Relaxed structures from a DFT study of interstitial H in amorphous In-W oxide (In:W = 5:1)

They can include metastable forms and reference structures, such as a clean host or a free molecule. Learned potentials proposed many of the starting structures, and made any amorphous part.

A periodic cell (HIn50O105W10, charge +1), relaxed in HSE06:
166
Lattice="13.1291 0 0 0 13.1291 0 0 0 13.1291" pbc="T T T"
O 8.816 2.655 0
In 9.698 4.686 0.045
In 3.764 5.796 0.033
O 10.704 6.687 0.079
O 7.999 5.784 0.163
In 3.636 9.616 0.329
In 9.361 8.328 0.365
O 0.449 11.74 0.368
O 3.216 1.177 0.515
In 9.189 11.628 0.883
O 5.314 5.21 1.237
O 3.184 11.499 1.243
O 5.483 9.394 1.335
O 12.107 1.39 1.424
W 12.747 3.72 1.431
O 12.874 5.462 1.409
In 12.268 7.558 1.383
In 9.931 1.642 1.514
O 6.109 1.929 1.487
O 10.863 3.736 1.542
O 8.078 0.266 1.727
O 1.512 3.287 1.654
O 8.005 7.954 1.867
O 2.154 8.937 1.868
In 7.109 6.094 1.999
O 10.72 8.717 2.082
O 7.978 10.455 2.162
In 3.267 0.268 2.324
O 2.45 6.324 2.264
In 1.397 10.865 2.283
In 5.558 3.589 2.51
O 10.501 12.014 2.506
W 6.705 9.238 2.554
O 5.251 12.78 2.724
In 12.375 12.967 2.824
W 6.744 0.536 2.923
O 1.337 12.858 2.876
O 7.38 4.416 3.176
O 6.115 7.49 3.241
O 0.124 7.786 3.2
W 2.033 7.655 3.292
O 12.941 3.418 3.407
In 10.845 10.143 3.524
O 12.791 10.961 3.489
O 9.67 1.986 3.582
In 1.992 3.436 3.708
O 4.047 3.909 3.756
O 2.792 1.498 3.985
O 6.476 1.986 3.972
O 5.999 10.134 3.951
H 2.098 0.866 4.248
O 3.574 7.741 4.291
O 2.017 9.742 4.325
O 7.537 12.71 4.307
In 11.444 2.676 4.612
In 8.142 3.229 4.741
O 11.694 0.527 4.785
O 8.167 8.788 4.777
O 1.328 6.721 4.951
In 5.465 7.119 5.101
O 10.299 7.079 5.083
O 9.61 11.09 5.065
In 9.579 0.108 5.173
In 7.421 10.793 5.293
O 11.909 9.323 5.429
In 0.545 10.623 5.447
O 10.058 4.03 5.531
O 7.61 6.226 5.492
In 12.5 7.332 5.465
In 4.544 3.395 5.701
O 2.387 3.855 5.765
In 3.483 9.604 5.806
O 4.049 11.727 5.817
O 1.677 12.697 5.822
W 8.827 7.609 5.925
O 8.704 1.721 6.084
O 4.749 5.551 6.243
O 5.337 8.844 6.226
O 4.338 1.381 6.294
O 12.654 2.536 6.333
O 6.529 3.452 6.346
O 12.13 5.454 6.438
In 2.612 5.932 6.429
In 13.066 0.508 6.55
W 3.329 13.113 6.702
O 12.54 11.609 6.827
In 10.673 10.583 6.852
W 10.613 4.814 7.13
O 2.982 7.83 7.129
O 9.512 8.828 7.159
O 1.846 10.065 7.239
In 6.865 5.378 7.33
O 7.174 10.615 7.273
In 1.077 3.316 7.444
O 9.709 12.573 7.366
O 1.898 1.325 7.641
O 9.877 6.366 7.581
O 7.501 7.483 7.593
O 0.304 7.81 7.598
In 7.566 2.11 7.774
O 8.569 4.166 7.838
O 1.566 5.176 8.015
In 6.01 9.095 8.142
O 3.848 12.617 8.311
O 6.869 0.309 8.424
W 1.704 8.507 8.383
O 11.166 3.903 8.533
O 12.526 0.435 8.618
In 8.07 11.781 8.714
O 11.1 10.48 8.84
In 10.543 0.633 8.984
In 12.944 11.325 8.997
O 5.94 5.172 9.11
In 9.073 7.945 9.145
O 3.775 9.394 9.108
O 5.661 2.469 9.376
O 9.026 2.048 9.495
In 1.214 1.032 9.673
O 0.758 3.059 9.655
O 3.49 4.1 9.747
O 2.34 7.245 9.697
O 0.849 9.51 9.71
O 1.532 12.157 9.709
In 8.834 4.182 9.927
O 8.358 9.845 9.929
In 3.361 11.198 9.943
O 6.154 8.274 10.02
O 6.257 11.204 9.953
In 5.718 0.324 10.141
In 1.717 5.192 10.117
O 8.556 6.242 10.147
O 9.432 12.446 10.238
W 5.174 3.962 10.259
O 10.617 8.322 10.503
In 12.121 3.461 10.724
O 12.89 5.472 10.682
In 4.16 7.901 10.663
In 10.321 10.476 10.787
O 11.34 1.471 10.999
O 3.984 12.845 11.046
O 12.202 11.512 11.146
O 7.1 4.061 11.18
O 10.376 4.377 11.288
W 6.826 9.966 11.316
O 5.002 5.942 11.368
In 11.822 6.997 11.391
In 9.128 1.075 11.493
In 7.037 6.405 11.473
O 7.06 0.89 11.614
O 1.161 1.02 11.833
O 5.104 9.783 11.842
O 2.462 10.547 11.887
O 4.795 3.217 11.956
In 0.414 10.149 11.99
O 7.626 8.416 12.128
O 2.316 4.68 12.203
In 12.286 0.166 12.5
O 7.499 11.102 12.451
O 3.416 7.746 12.614
In 2.51 12.607 12.587
In 6.671 2.569 12.715
O 12.945 8.305 12.667
In 2.18 2.728 12.794
O 12.951 3.317 12.816
O 10.038 10.154 12.822
O 10.164 0.119 13.075

A periodic cell (HIn50O105W10, charge -1), relaxed in r2SCAN:
166
Lattice="13.1291 0 0 0 13.1291 0 0 0 13.1291" pbc="T T T"
O 8.796 2.712 0.03
In 3.394 5.893 0.035
O 8.255 6.016 0.148
In 9.385 8.226 0.2
In 3.546 9.6 0.308
O 3.268 1.18 0.548
O 0.287 12.093 0.458
H 5.21 4.95 0.695
In 9.212 11.611 0.915
O 6.074 4.582 1.018
O 5.46 9.342 1.242
W 12.73 3.712 1.29
O 12.958 5.471 1.294
O 3.185 11.414 1.347
O 12.111 1.482 1.41
O 1.443 3.212 1.439
In 12.263 7.502 1.408
In 9.918 1.685 1.531
O 6.045 1.806 1.608
O 10.832 3.8 1.621
O 8.083 0.202 1.748
O 8.053 8 1.816
In 7.421 6.009 2.087
O 10.712 8.664 2.08
O 2.485 8.71 2.164
O 7.869 10.506 2.188
O 10.67 11.919 2.425
In 3.361 0.706 2.51
W 6.664 9.171 2.486
In 12.595 12.891 2.599
In 5.608 3.498 2.783
O 2.18 5.9 2.798
In 1.882 10.895 2.821
O 5.184 12.758 2.917
W 6.733 0.495 2.95
O 7.673 4.278 3.125
O 6.117 7.368 3.09
O 1.586 13.011 3.095
O 0.158 7.866 3.178
O 13.005 3.534 3.319
O 3.687 2.556 3.417
In 2.006 3.844 3.48
W 1.948 7.521 3.489
In 11.039 10.101 3.501
O 13.021 10.951 3.531
O 9.7 1.905 3.606
O 6.61 1.939 4.047
O 5.93 9.97 3.968
O 4.855 4.828 4.107
O 7.603 12.692 4.337
In 11.543 2.701 4.492
O 11.786 0.514 4.623
O 3.506 7.511 4.597
O 8.269 8.722 4.638
O 2.119 9.717 4.573
In 8.297 3.238 4.802
In 5.432 6.687 4.912
O 9.68 11.065 4.979
In 9.676 0.121 5.098
In 7.517 10.747 5.099
O 1.163 6.916 5.199
O 10.276 6.83 5.3
O 7.561 6.16 5.414
O 10.181 4.018 5.498
O 11.88 9.244 5.474
O 2.443 4.033 5.57
In 0.521 10.514 5.646
In 4.499 3.43 5.66
In 12.379 7.261 5.934
W 8.755 7.542 5.866
In 3.742 9.428 5.855
O 1.699 12.509 5.959
O 4.204 1.301 6.088
O 4.09 11.543 6.053
O 8.799 1.701 6.157
O 12.777 2.487 6.167
O 5.51 8.461 6.214
O 6.54 3.415 6.272
In 13.069 0.479 6.436
O 12.24 5.235 6.467
In 2.689 6.151 6.512
O 4.752 5.558 6.679
O 12.338 11.671 6.718
W 3.316 13.033 6.773
In 10.555 10.567 6.858
O 9.481 8.725 7.131
O 7.239 10.63 7.112
W 10.665 4.71 7.242
O 2.739 8.13 7.204
In 1.114 3.353 7.256
In 6.782 5.308 7.35
O 9.637 12.551 7.355
O 1.907 1.336 7.586
O 8.739 4.348 7.648
O 7.666 7.264 7.594
In 7.485 2.128 7.712
O 1.28 10.209 7.666
O 1.581 5.185 7.909
O 0.091 7.733 7.859
In 6.372 8.977 7.997
O 10.418 6.285 8.079
O 6.694 0.41 8.449
O 11.208 3.494 8.419
O 12.485 0.443 8.545
O 3.782 12.693 8.453
In 7.955 11.882 8.633
W 1.457 8.581 8.654
O 11.072 10.353 8.836
In 10.485 0.743 8.902
O 6.459 4.049 8.967
In 12.877 11.34 8.955
In 9.24 7.821 9.179
O 3.314 9.435 9.308
O 8.87 2.096 9.424
O 0.727 3.11 9.517
In 1.179 1.077 9.623
O 3.686 4.543 9.558
O 4.83 2.171 9.689
O 2.208 7.184 9.705
O 8.282 9.802 9.792
O 1.397 12.188 9.818
In 8.557 4.19 9.87
O 6 8.397 9.877
O 6.234 11.293 9.901
In 1.629 5.138 9.991
O 8.255 6.238 10.06
O 0.52 9.362 10.061
In 3.228 11.25 10.126
O 9.333 12.512 10.178
In 5.615 0.279 10.268
W 5.084 3.815 10.336
In 12.016 3.534 10.544
O 12.751 5.553 10.451
In 4.072 7.879 10.573
O 10.478 8.335 10.757
In 10.199 10.554 10.755
O 11.227 1.527 10.891
O 10.196 4.331 11.122
O 12.054 11.625 11.145
O 5.006 5.997 11.195
W 6.752 9.991 11.241
O 3.94 12.771 11.282
O 6.912 4.093 11.358
In 12.04 7.18 11.357
In 9.037 1.131 11.483
In 6.966 6.399 11.627
O 6.969 1.042 11.671
O 1.176 1.163 11.796
O 5.027 9.858 11.789
O 2.074 4.67 11.974
O 2.263 10.652 12.044
O 4.583 3.243 12.058
O 7.537 8.444 12.061
In 0.217 10.334 12.144
In 12.224 0.357 12.423
O 3.164 7.852 12.446
O 7.494 11.122 12.36
In 2.415 2.769 12.668
O 12.614 3.385 12.664
O 12.996 8.412 12.792
O 10.003 10.149 12.812
In 2.377 12.657 12.799
In 6.608 2.674 12.923
O 10.109 0.177 13.066
In 9.82 4.68 13.087
O 10.852 6.653 13.121

A periodic cell (HIn50O105W10, charge -1), relaxed in HSE06:
166
Lattice="13.1291 0 0 0 13.1291 0 0 0 13.1291" pbc="T T T"
O 8.776 2.676 0.053
In 3.362 5.915 0.053
O 8.196 5.997 0.17
In 9.328 8.215 0.265
In 3.571 9.616 0.301
O 0.328 12.107 0.433
O 3.277 1.187 0.524
H 5.182 4.909 0.696
In 9.244 11.58 0.925
O 6.036 4.534 1.012
W 12.72 3.705 1.283
O 12.911 5.46 1.289
O 5.453 9.303 1.291
O 3.171 11.402 1.317
O 12.1 1.471 1.437
O 1.426 3.216 1.428
In 12.243 7.51 1.395
In 9.914 1.674 1.526
O 6.1 1.786 1.598
O 10.823 3.781 1.596
O 8.091 0.147 1.774
O 8.06 7.948 1.892
In 7.369 5.969 2.091
O 10.721 8.677 2.091
O 7.883 10.444 2.146
O 2.496 8.695 2.175
O 10.702 11.883 2.418
In 3.354 0.71 2.48
W 6.677 9.147 2.505
In 12.61 12.875 2.578
In 5.59 3.453 2.768
O 2.16 5.9 2.808
In 1.898 10.896 2.807
W 6.727 0.461 2.936
O 5.175 12.751 2.87
O 7.645 4.256 3.147
O 6.125 7.348 3.125
O 1.602 13.002 3.07
O 0.166 7.858 3.151
O 3.665 2.564 3.344
O 12.987 3.523 3.318
In 1.994 3.838 3.45
W 1.942 7.517 3.476
In 11.069 10.093 3.513
O 13.045 10.958 3.507
O 9.691 1.897 3.599
O 6.578 1.894 4.045
O 5.992 9.959 3.981
O 4.91 4.798 4.108
O 7.573 12.651 4.329
In 11.53 2.65 4.45
O 11.765 0.507 4.634
O 3.479 7.491 4.597
O 2.116 9.731 4.56
In 8.217 3.169 4.792
O 8.26 8.682 4.81
In 5.429 6.681 4.923
O 9.682 11.065 4.987
In 9.652 0.103 5.107
O 1.139 6.913 5.192
O 10.364 6.942 5.174
In 7.536 10.721 5.162
O 2.419 4.015 5.533
O 10.121 3.967 5.516
O 7.654 6.122 5.51
O 11.918 9.293 5.464
In 0.536 10.564 5.627
In 4.482 3.467 5.676
In 3.709 9.434 5.848
In 12.386 7.304 5.918
O 1.653 12.558 5.939
O 4.135 1.317 6.011
W 8.865 7.497 5.962
O 4.026 11.56 6.031
O 8.752 1.67 6.131
O 12.682 2.53 6.2
O 5.444 8.452 6.215
O 6.471 3.362 6.381
In 13.028 0.515 6.452
In 2.677 6.164 6.487
O 12.175 5.283 6.587
O 4.719 5.555 6.624
O 12.354 11.694 6.713
W 3.279 13.063 6.724
In 10.586 10.587 6.858
In 1.1 3.362 7.229
W 10.601 4.662 7.17
O 2.739 8.134 7.199
O 9.575 8.736 7.182
O 7.215 10.568 7.157
In 6.796 5.298 7.331
O 9.617 12.536 7.37
O 1.87 1.365 7.563
O 7.651 7.327 7.643
O 1.294 10.2 7.638
O 9.999 6.262 7.692
In 7.518 2.055 7.763
O 8.561 4.139 7.812
O 1.612 5.173 7.891
O 0.104 7.752 7.862
In 6.296 8.92 8
O 6.747 0.294 8.416
O 3.792 12.779 8.39
O 12.468 0.451 8.545
O 11.097 3.602 8.485
W 1.479 8.584 8.639
In 7.978 11.786 8.675
O 11.088 10.481 8.837
In 12.922 11.343 8.936
In 10.478 0.639 8.969
O 6.122 5.131 9.22
In 9.184 7.871 9.199
O 3.334 9.462 9.31
O 5.671 2.509 9.423
O 8.896 2.02 9.501
O 0.662 3.116 9.474
In 1.145 1.102 9.609
O 3.522 4.171 9.624
O 2.243 7.178 9.674
O 8.296 9.803 9.848
O 1.43 12.221 9.751
In 8.641 4.176 9.93
O 5.992 8.365 9.908
In 1.599 5.136 9.976
O 0.585 9.383 10.04
O 6.233 11.269 9.95
In 3.271 11.312 10.059
In 5.679 0.38 10.206
O 8.53 6.246 10.238
O 9.337 12.457 10.23
W 5.133 4.003 10.29
O 12.731 5.549 10.463
In 12.027 3.504 10.574
In 4.058 7.911 10.609
O 10.608 8.377 10.593
In 10.256 10.528 10.774
O 11.27 1.477 10.916
O 10.233 4.229 11.215
O 12.102 11.592 11.171
O 3.965 12.894 11.15
O 7.016 4.1 11.333
O 4.934 5.981 11.348
W 6.754 9.991 11.27
In 12 7.158 11.38
In 9.041 1.1 11.516
In 6.971 6.394 11.533
O 6.979 0.988 11.698
O 1.217 1.183 11.764
O 5.041 9.835 11.826
O 4.648 3.151 11.924
O 2.076 4.673 11.955
O 2.321 10.713 11.993
O 7.531 8.42 12.069
In 0.293 10.313 12.12
In 12.237 0.32 12.423
O 7.475 11.093 12.401
O 3.128 7.883 12.457
In 2.462 2.793 12.646
O 12.634 3.365 12.677
In 2.407 12.69 12.742
O 12.981 8.415 12.779
O 9.971 10.101 12.808
In 6.595 2.66 12.873
O 10.121 0.153 13.086
In 9.757 4.678 13.117
O 10.801 6.682 13.119

A periodic cell (HIn50O105W10, charge -1), relaxed in r2SCAN:
166
Lattice="13.1291 0 0 0 13.1291 0 0 0 13.1291" pbc="T T T"
O 8.723 2.613 0.009
In 9.636 4.65 0.035
In 3.708 5.836 0.103
O 7.987 5.845 0.119
O 10.702 6.649 0.096
O 3.257 1.249 0.44
In 9.36 8.296 0.378
In 3.662 9.687 0.386
O 0.495 11.76 0.45
In 9.148 11.608 0.954
O 5.267 5.061 1.214
O 12.085 1.317 1.282
O 3.269 11.596 1.299
W 12.688 3.601 1.42
In 12.257 7.47 1.434
O 5.513 9.358 1.371
In 9.867 1.602 1.513
O 10.768 3.649 1.485
O 12.793 5.37 1.545
O 6.051 1.933 1.6
O 1.443 3.223 1.566
O 8.001 0.214 1.772
O 8.005 7.909 1.881
O 2.157 9.041 1.912
In 7.068 6.008 1.958
O 10.746 8.714 2.112
O 2.466 6.392 2.199
O 7.978 10.421 2.295
In 3.278 0.667 2.392
In 1.535 11.055 2.377
O 10.536 12.063 2.537
W 6.704 9.162 2.632
In 5.372 3.577 2.708
O 5.147 12.837 2.894
In 12.443 13.092 2.858
W 6.678 0.568 2.991
O 1.447 13.107 2.991
O 7.446 4.307 3.059
O 12.775 3.01 3.249
O 6.131 7.412 3.245
O 0.139 7.778 3.239
W 2.05 7.719 3.275
O 3.608 2.474 3.393
In 10.951 10.182 3.522
O 12.895 11.088 3.534
O 9.628 1.919 3.59
In 2.018 3.744 3.659
H 1.025 5.053 3.991
O 5.902 10.059 4.031
O 6.484 1.999 4.093
O 4.696 4.801 4.216
O 3.654 7.759 4.198
O 2.106 9.804 4.367
O 7.503 12.698 4.368
In 11.386 2.665 4.688
In 8.158 3.277 4.737
O 8.146 8.751 4.731
O 11.685 0.526 4.82
In 5.383 6.67 4.989
O 1.434 6.908 5.04
O 9.61 11.069 5.046
In 9.558 0.099 5.107
O 10.322 7.09 5.117
In 7.431 10.763 5.282
O 11.958 9.348 5.419
O 10.059 4.093 5.533
O 7.665 6.152 5.521
In 12.543 7.343 5.524
In 0.619 10.633 5.523
In 3.77 9.491 5.591
In 4.596 3.424 5.818
O 2.565 3.842 5.92
W 8.817 7.604 5.917
O 1.722 12.622 5.877
O 4.09 11.57 5.992
O 4.266 1.28 6.068
O 8.814 1.763 6.095
O 5.442 8.482 6.19
O 12.735 2.555 6.318
O 6.586 3.445 6.429
O 12.173 5.425 6.392
In 13.104 0.524 6.536
In 2.653 5.99 6.56
O 4.766 5.6 6.733
W 3.355 13.049 6.742
O 12.49 11.661 6.784
In 10.671 10.608 6.851
O 2.867 8.042 7.074
O 9.499 8.863 7.134
W 10.658 4.83 7.173
O 7.074 10.558 7.265
In 6.873 5.393 7.409
O 9.65 12.546 7.375
In 1.155 3.315 7.466
O 1.548 10.204 7.53
O 1.947 1.288 7.663
O 10.053 6.422 7.695
O 7.603 7.434 7.656
O 0.224 7.802 7.662
In 7.64 2.096 7.771
O 8.66 4.231 7.857
O 1.444 5.24 8.027
In 5.984 8.947 8.105
O 6.856 0.308 8.381
W 1.625 8.555 8.436
O 3.955 12.732 8.4
O 11.26 3.852 8.522
O 12.557 0.423 8.621
In 8.02 11.744 8.696
O 11.124 10.498 8.854
In 10.555 0.581 9.005
In 13.023 11.257 8.957
O 3.774 9.407 9.13
In 9.148 7.95 9.163
O 5.657 2.523 9.308
O 6.171 5.23 9.308
O 9.008 2.049 9.49
O 3.546 4.258 9.641
In 1.233 0.994 9.693
O 0.83 3.054 9.69
O 2.366 7.246 9.691
O 1.571 12.116 9.736
O 0.771 9.406 9.907
O 8.355 9.852 9.938
In 8.774 4.19 9.967
O 6.145 8.244 10.04
In 3.439 11.214 10.001
O 6.24 11.239 9.983
In 5.669 0.374 10.086
In 1.705 5.223 10.125
O 9.38 12.435 10.247
W 5.184 3.984 10.276
O 8.666 6.268 10.256
O 12.848 5.472 10.645
O 10.642 8.376 10.563
In 12.111 3.432 10.695
In 4.127 7.926 10.715
In 10.332 10.519 10.823
O 11.299 1.434 10.969
O 3.981 12.889 11.098
O 12.215 11.521 11.195
O 7.069 4.024 11.286
O 10.344 4.29 11.294
W 6.831 9.993 11.335
O 4.957 5.961 11.433
In 7.001 6.445 11.414
In 11.841 7.012 11.421
In 9.049 1.077 11.496
O 6.969 0.916 11.614
O 1.13 1.001 11.836
O 4.716 3.172 11.896
O 5.093 9.793 11.853
O 2.487 10.57 11.932
O 7.621 8.445 12.142
In 0.433 10.136 12.055
O 2.287 4.731 12.181
In 12.251 0.159 12.511
O 7.487 11.127 12.5
In 2.125 2.753 12.724
O 12.881 3.307 12.748
O 3.385 7.799 12.68
O 12.968 8.269 12.741
In 2.515 12.632 12.658
In 6.571 2.558 12.811
O 10.023 10.152 12.868
O 10.075 0.084 13.066

A periodic cell (HIn50O105W10, charge -1), relaxed in HSE06:
166
Lattice="13.1291 0 0 0 13.1291 0 0 0 13.1291" pbc="T T T"
O 7.953 5.817 0.099
O 10.675 6.734 0.103
In 3.56 9.527 0.345
In 9.375 8.391 0.41
O 3.12 1.271 0.487
O 0.296 11.953 0.591
In 9.138 11.683 0.967
O 10.797 3.748 1.224
O 12.125 1.376 1.342
O 5.301 5.147 1.256
O 3.213 11.398 1.266
In 9.954 1.769 1.386
O 12.857 5.492 1.409
O 5.45 9.295 1.356
W 12.728 3.734 1.452
In 12.251 7.515 1.527
O 6.014 1.983 1.557
O 7.907 0.218 1.669
O 1.415 3.299 1.653
O 8.025 7.904 1.861
In 7.115 6.039 1.97
O 2.146 8.885 1.999
O 10.763 8.785 2.137
O 7.96 10.388 2.126
In 3.198 0.881 2.468
O 2.451 6.19 2.532
W 6.687 9.17 2.566
In 5.45 3.638 2.705
In 1.783 10.96 2.671
O 10.469 12.09 2.662
In 12.563 12.962 2.678
O 5.035 12.918 2.804
W 6.608 0.563 2.886
O 7.451 4.346 3.083
O 1.547 13.035 3.064
O 12.443 3.391 3.199
O 6.181 7.436 3.266
O 9.676 1.952 3.421
O 3.702 2.605 3.406
W 2.071 7.643 3.424
O 0.129 7.721 3.355
O 12.947 11.041 3.512
In 11.002 10.154 3.612
In 2.396 4.171 3.709
O 6.011 10.113 3.944
O 6.532 1.978 4.008
O 4.59 4.853 4.196
O 7.479 12.657 4.194
H 0.885 4.64 4.27
O 3.667 7.835 4.295
In 9.646 0.034 4.53
O 2.098 9.793 4.452
In 8.254 3.203 4.639
O 11.792 0.493 4.691
In 11.421 2.58 4.721
O 8.218 8.791 4.766
In 5.377 6.781 5.009
O 1.501 6.877 5.145
O 10.38 7.118 5.072
O 9.626 11.102 5.078
In 7.446 10.803 5.262
O 11.952 9.357 5.447
O 10.107 4.022 5.499
O 7.759 6.183 5.466
In 12.578 7.333 5.529
In 0.574 10.607 5.585
In 4.723 3.396 5.813
O 8.964 1.575 5.857
W 8.896 7.612 5.892
In 3.569 9.467 5.94
O 4.094 11.587 6.031
O 1.715 12.591 5.957
O 4.253 1.268 6.104
O 2.742 3.873 6.055
O 5.432 8.62 6.183
O 12.786 2.488 6.3
O 6.731 3.344 6.314
O 12.178 5.411 6.313
In 13.093 0.475 6.555
O 4.958 5.598 6.687
In 2.756 5.908 6.724
W 3.358 13.036 6.791
In 10.592 10.699 6.926
O 12.491 11.619 6.893
W 10.698 4.803 7.135
O 9.556 8.851 7.148
O 7.171 10.617 7.243
In 7.011 5.334 7.293
O 3.039 7.832 7.281
O 1.827 10.018 7.285
In 1.18 3.278 7.436
In 7.875 1.937 7.561
O 7.667 7.394 7.607
O 0.275 7.804 7.609
O 9.624 12.552 7.566
O 1.94 1.302 7.693
O 8.793 4.171 7.737
O 10.101 6.403 7.653
In 6.221 8.931 8.016
O 1.388 5.177 8.051
O 6.828 0.41 8.411
O 3.929 12.705 8.447
O 11.358 3.857 8.457
W 1.625 8.529 8.485
O 12.521 0.455 8.644
In 7.991 11.823 8.738
O 11.052 10.46 8.916
O 6.362 4.537 9.035
In 10.546 0.585 9.088
In 9.231 7.939 9.136
In 12.882 11.315 9.09
O 3.528 9.398 9.246
O 8.989 2.037 9.435
O 5.004 2.267 9.647
O 3.631 4.566 9.627
O 1.514 12.143 9.592
In 1.21 1.017 9.69
O 0.705 9.479 9.742
O 0.818 3.066 9.753
O 2.236 7.231 9.756
In 8.629 4.151 9.862
O 8.32 9.835 9.909
O 6.088 8.34 9.952
O 6.247 11.276 9.97
In 5.584 0.282 10.119
In 1.643 5.187 10.136
O 8.505 6.249 10.078
In 3.253 11.186 10.082
W 5.143 3.913 10.277
O 9.342 12.454 10.348
In 4.106 7.909 10.639
O 10.592 8.363 10.64
In 12.075 3.486 10.721
O 12.813 5.52 10.712
In 10.238 10.527 10.847
O 11.253 1.489 10.995
O 10.252 4.334 11.131
O 5.106 6.015 11.202
O 12.153 11.557 11.232
O 3.939 12.741 11.209
O 7.007 3.985 11.261
W 6.774 10.001 11.297
In 8.977 1.089 11.507
In 7.072 6.523 11.456
In 11.887 7.091 11.496
O 6.907 0.925 11.603
O 1.121 0.928 11.817
O 5.05 9.794 11.835
O 2.265 10.543 12.008
O 4.693 3.439 12.054
O 7.617 8.479 12.123
O 2.261 4.692 12.158
In 0.23 10.298 12.36
O 7.456 11.117 12.441
In 12.234 0.287 12.51
O 3.481 7.642 12.63
In 1.941 2.742 12.746
O 12.912 3.271 12.738
In 6.54 2.569 12.785
O 12.929 8.364 12.843
In 2.501 12.599 12.769
O 10.036 10.23 12.9
In 9.632 4.725 13.008
In 3.919 5.614 12.955
O 10.082 0.152 13.103
O 8.693 2.644 13.056

A periodic cell (HIn50O105W10, charge -1), relaxed in r2SCAN:
166
Lattice="13.1291 0 0 0 13.1291 0 0 0 13.1291" pbc="T T T"
O 10.235 0.244 0.045
In 9.518 4.765 0.042
O 7.77 5.785 0.113
O 10.523 6.722 0.09
O 3.185 1.296 0.489
In 9.31 8.411 0.47
In 3.618 9.697 0.458
O 0.198 12.617 0.847
In 9.221 11.682 0.963
O 5.142 5.109 1.234
O 12.772 5.489 1.269
In 12.253 7.551 1.28
O 5.544 9.553 1.338
O 2.885 11.628 1.379
O 6.109 1.911 1.535
W 12.557 3.747 1.508
In 9.782 1.77 1.591
O 1.308 3.217 1.625
O 10.656 3.915 1.554
In 0.89 10.648 1.609
O 8.049 0.234 1.742
O 7.954 7.881 1.922
In 6.948 6.024 1.991
O 10.769 8.737 2.108
O 11.875 1.865 2.161
O 2.929 8.483 2.153
O 8.049 10.386 2.253
In 3.199 0.598 2.412
In 5.355 3.531 2.613
W 6.69 9.219 2.611
O 10.568 12.017 2.558
O 2.285 5.839 2.667
O 5.134 12.819 2.789
In 12.451 13.073 2.764
W 6.675 0.538 2.945
O 0.342 7.955 2.928
O 7.465 4.277 2.98
O 5.98 7.509 3.208
O 3.613 2.501 3.306
O 1.357 0.57 3.411
W 2.068 7.499 3.378
O 13.028 11.102 3.447
In 1.983 3.851 3.531
O 12.905 3.889 3.472
In 10.998 10.181 3.546
O 9.529 1.974 3.653
O 6.451 1.95 4.043
O 5.961 10.111 4.035
O 4.893 4.769 4.173
H 1.538 0.143 4.28
O 7.505 12.664 4.306
In 11.492 2.659 4.434
O 2.079 9.434 4.5
In 8.104 3.262 4.742
O 3.496 7.292 4.658
O 11.648 0.52 4.785
O 8.17 8.708 4.788
In 5.472 6.63 5.002
O 1.105 6.705 5.043
In 9.546 0.131 5.127
O 10.338 7.021 5.135
O 9.624 11.077 5.064
In 7.481 10.748 5.306
O 11.954 9.314 5.374
In 0.661 10.572 5.419
O 10.086 3.988 5.539
O 7.66 6.105 5.527
O 2.449 3.913 5.612
In 4.551 3.401 5.686
In 3.733 9.384 5.673
In 12.418 7.292 5.754
O 1.689 12.607 5.78
O 4.248 1.245 5.957
W 8.833 7.543 5.953
O 3.992 11.52 6.032
O 8.707 1.72 6.125
O 12.68 2.527 6.232
O 5.464 8.48 6.204
O 6.529 3.398 6.397
In 2.67 6.024 6.369
In 13.038 0.494 6.479
O 12.181 5.311 6.593
O 4.749 5.504 6.708
O 12.526 11.607 6.708
W 3.338 13.066 6.725
In 10.694 10.598 6.85
W 10.607 4.691 7.177
O 2.852 7.978 7.162
O 9.567 8.804 7.151
In 1.072 3.375 7.3
O 7.135 10.546 7.292
In 6.817 5.334 7.408
O 9.675 12.531 7.394
O 1.949 1.316 7.518
O 1.499 10.113 7.502
O 9.945 6.296 7.627
O 7.586 7.417 7.654
In 7.585 2.101 7.806
O 0.133 7.735 7.769
O 8.56 4.151 7.891
O 1.62 5.2 7.939
In 5.996 8.97 8.125
O 6.908 0.274 8.425
W 1.591 8.485 8.438
O 4.008 12.825 8.363
O 12.562 0.395 8.581
O 11.114 3.69 8.569
In 8.077 11.724 8.745
O 11.184 10.53 8.849
In 13.092 11.25 8.906
In 10.553 0.613 8.966
O 3.84 9.424 9.115
In 9.113 7.947 9.152
O 5.708 2.526 9.294
O 6.135 5.291 9.322
O 1.664 12.162 9.549
In 1.28 1.034 9.569
O 9.007 2.026 9.554
O 0.794 3.053 9.559
O 3.552 4.187 9.671
O 2.34 7.238 9.732
O 0.853 9.442 9.9
In 8.844 4.175 9.98
O 8.385 9.865 9.97
In 3.489 11.239 9.977
O 6.242 11.224 9.994
In 5.729 0.385 10.108
In 1.712 5.178 10.053
O 6.173 8.248 10.066
W 5.209 3.984 10.268
O 8.698 6.265 10.277
O 9.485 12.425 10.298
O 10.69 8.331 10.44
O 12.849 5.391 10.538
In 12.127 3.414 10.7
In 4.128 7.952 10.707
In 10.42 10.453 10.812
O 11.33 1.445 10.92
O 4.032 12.915 11.083
O 7.118 4.014 11.229
O 10.426 4.465 11.335
In 11.576 6.744 11.338
O 12.367 11.383 11.262
O 4.936 5.979 11.405
In 6.988 6.473 11.379
W 6.831 10.009 11.373
In 9.097 1.05 11.53
O 7.022 0.892 11.651
O 1.17 0.999 11.71
O 4.784 3.209 11.905
O 5.091 9.795 11.888
O 2.502 10.678 11.933
In 0.536 9.801 11.97
O 2.227 4.683 12.154
O 7.633 8.469 12.169
In 12.27 0.122 12.311
O 12.912 7.955 12.488
O 7.501 11.159 12.512
O 3.309 7.823 12.641
In 2.575 12.716 12.616
In 6.63 2.586 12.775
In 1.95 2.744 12.794
O 12.76 3.136 12.884
O 10.049 10.21 12.863
O 8.775 2.672 13.096
In 3.679 5.817 13.125
